BrCl3H2Np2 (space group Pm, no. 6), 237Np Mössbauer resonance by r2SCAN+rVV10 -> mean isomer shift against NpAl2 29 mm/s
LiO7P2Rh (space group P21, no. 4) by HSE -> computed least direct gap 3.68 eV, computed band gap with spin-orbit coupling 3.57 eV
CaN8Si6 (space group Imm2, no. 44) by r2SCAN shifted to the HSE06 gap -> refractive index at 589 nm (along a) 2.05, refractive index at 589 nm (along b) 2.04, refractive index at 589 nm (along c) 2.09
Ba2CuAlF9 (space group P21) by HSE -> sizes of the largest moments within atomic spheres (Cu) 0.82 μB
MgFePdPt (space group F-43m) by r²SCAN -> nearest neighbours (Fe–Pd) 2.68 Å, nearest neighbours (Mg–Pd) 2.68 Å, nearest neighbours (Mg–Pt) 2.68 Å
Cl4INi (space group C2/c, no. 15) by r2SCAN+U+rVV10 -> site moments (Ni) 1.58 μB, site moments (I) -0.25 μB
IrLaSb (space group I41md, no. 109) by r2SCAN+rVV10 -> interband ε2 (0.5 eV) 30, interband ε2 (0.75 eV) 24, interband ε2 (1 eV) 21, interband ε2 (1.25 eV) 27, interband ε2 (1.5 eV) 21, interband ε2 (2 eV) 18
Zr2IrIn (space group P4/mmm) by r²SCAN -> bulk modulus 129 GPa